Calculated properties

Task: estimate the r²SCAN result for Ca2Al2Hf2O9 in Pbcn.
Answer: density 5.64 g/cm³, energy above competing phases -11 meV/atom and cohesive energy 6.86 eV/atom

Q: What does r2SCAN+rVV10 give for K9Sc6Sb7Se24 in C2/m?
A: The density is 4.50 g/cm³, the energy above competing phases is 27 meV/atom and the cohesive energy is 3.79 eV/atom.

Q: What does r2SCAN+rVV10 give for K4Bi2S in C2/m?
A: The density is 4.22 g/cm³, the energy above competing phases is 44 meV/atom, the cohesive energy is 2.47 eV/atom and the states at Fermi level is 0.08 per eV per atom.

Task: estimate the r2SCAN+rVV10 result for Hf6Ga3Ge5Si2Te2 in I-4m2.
Answer: density 9.69 g/cm³, cohesive energy 5.28 eV/atom and states at Fermi level 0.285 per eV per atom

Q: What does r2SCAN+rVV10 give for BaAuC6 in R-3m?
A: The density is 5.83 g/cm³, the energy above competing phases is 0 meV/atom, the cohesive energy is 6.76 eV/atom and the states at Fermi level is 0.25 per eV per atom.

Q: What does r²SCAN give for Mn5O4 in Cm?
A: The density is 5.44 g/cm³, the energy above competing phases is 158 meV/atom and the cohesive energy is 4.60 eV/atom.

Q: What does r²SCAN give for Na2Ti4O9 in P21/m?
A: The density is 3.34 g/cm³, the energy above competing phases is 21 meV/atom and the cohesive energy is 6.16 eV/atom.

Q: What does r2SCAN+rVV10 give for Zn9In14Te6Se24 in C2?
A: The density is 5.36 g/cm³, the energy above competing phases is 55 meV/atom and the cohesive energy is 3.11 eV/atom.